Crystal, Space group, expt., Functional, Result
NiSb2O4, P42/mbc, -, r²SCAN+U, density 5.75 g/cm³; energy above competing phases -28 meV/atom
Y2NiZn, P21/m, -, r²SCAN+rVV10, density 5.87 g/cm³; energy above competing phases 29 meV/atom; cohesive energy 4.16 eV/atom; states at Fermi level 0.84 per eV per atom
MgTe2O5, Pbcn, -, r²SCAN, density 5.11 g/cm³; energy above competing phases 10 meV/atom; cohesive energy 4.16 eV/atom
Zr3AlC, Pm-3m, -, r²SCAN, density 5.63 g/cm³; energy above competing phases 79 meV/atom; cohesive energy 6.26 eV/atom; states at Fermi level 0.41 per eV per atom
Ca2UO5, C2/c, Ca2UO5 (P21/c): density = 5.55 g/cm³ (294.65 K), r²SCAN, density 5.43 g/cm³; energy above competing phases 33 meV/atom; cohesive energy 6.39 eV/atom
Sr2Zn5Al5, Pmmm, -, r²SCAN, density 4.57 g/cm³; energy above competing phases 49 meV/atom; cohesive energy 2.65 eV/atom; states at Fermi level 0.35 per eV per atom
La2Pd4Si3P, P4mm, -, r²SCAN, density 7.50 g/cm³; energy above competing phases 39 meV/atom; cohesive energy 5.17 eV/atom; states at Fermi level 0.43 per eV per atom
cubic pyrochlore Tb2Ge2O7, -, -, r²SCAN, density 7.77 g/cm³; energy above competing phases -40 meV/atom
MnNi5As, P4/mmm, -, r²SCAN, density 8.35 g/cm³; energy above competing phases 45 meV/atom; cohesive energy 4.37 eV/atom; states at Fermi level 0.67 per eV per atom
Nd3As2Se, Immm, -, r²SCAN, density 6.73 g/cm³; energy above competing phases -6 meV/atom; states at Fermi level 0.27 per eV per atom
As4O5Cl2, P21/c, -, r²SCAN+rVV10, density 3.49 g/cm³; energy above competing phases 44 meV/atom; cohesive energy 3.81 eV/atom
Sc2Ni, Fd-3m, -, r²SCAN, density 4.50 g/cm³; energy above competing phases 16 meV/atom; cohesive energy 4.56 eV/atom; states at Fermi level 0.83 per eV per atom
Ba2MgReO6, Fm-3m, -, r²SCAN, density 7.31 g/cm³; cohesive energy 5.75 eV/atom; states at Fermi level 0.396 per eV per atom
C14 Ta2Ni3Si, -, -, r²SCAN, density 12.21 g/cm³; energy above competing phases 19 meV/atom; cohesive energy 6.26 eV/atom; states at Fermi level 0.58 per eV per atom
ZnAuF5, P-1, -, r²SCAN, density 6.09 g/cm³; energy above competing phases 11 meV/atom; cohesive energy 3.11 eV/atom
Ca4Cu, C2/m, -, r²SCAN, density 2.13 g/cm³; energy above competing phases 47 meV/atom; cohesive energy 2.46 eV/atom; states at Fermi level 0.81 per eV per atom